Calculated properties

non-crystalline 88.3HfO₂–11.7Lu₂O₃ (mol%) | r2SCAN with HSE06's shift (remark: a learned potential made the glass) | calculated E_Tauc 5.54 eV | optical constant n at 633 nm 2.053
non-crystalline 74TiO₂–26PbO (mol%) | r2SCAN with HSE06's shift (remark: a learned potential made the glass) | calculated E_Tauc 3.56 eV | optical constant n at 633 nm 2.440